{"formula": "Ti4RuAg", "sg": "P4/mmm", "xc": "optPBE-vdW", "DOS within ~0.2 eV of EF [states/eV per atom]": 0.612}
{"formula": "PdIn", "sg": "Pm-3m", "case": "+1.6% uniaxial strain along [110], other dimensions held", "xc": "HSE06 hybrid DFT", "remark": "without LO-TO splitting", "maximum zone-center phonon frequency (no LO-TO splitting) [1/cm]": 139}
{"formula": "AgCuAl", "sg": "Ama2", "xc": "HSE06 hybrid DFT", "calculated VBM–CBM gap [eV]": 0.0}
{"formula": "SrCaCu2Si2", "sg": "P4mm, tetragonal", "case": "lattice fixed to that of SrCaIr2Si2", "xc": "r2SCAN meta-GGA", "DOS within ~0.2 eV of EF [states/eV per atom]": 0.449, "ħω_p (directional average) [eV]": 3.995, "in-plane Drude plasma frequency [eV]": 4.494, "Drude ħω_p (c-axis component) [eV]": 2.737, "bulk resistivity × MFP, directional mean [10⁻¹⁶ Ω m²]": 17.40, "basal-plane ρλ [10⁻¹⁶ Ω m²]": 14.01}